Calculated properties

Compound, Space group, System, Functional, Excess relaxation volume of the pair over the two separated defects combined [Å3], Largest shift in position of any host atom [angstrom], Zr Bader charge [e], Shortest zirconium-copper distance [angstrom], Displacement of Zr from the ideal lattice site [angstrom], C Bader charge [e]
Cu, "Fm-3m, No. 225", "Zr_Cu-C_i pair, supercell of 108 sites, pair distance 2.10 Å, 4 shared host neighbours, C with 5 neighbouring Cu", r2SCAN meta-GGA, 1.2, 0.23, 1.58, 2.59, 0.17, -1.13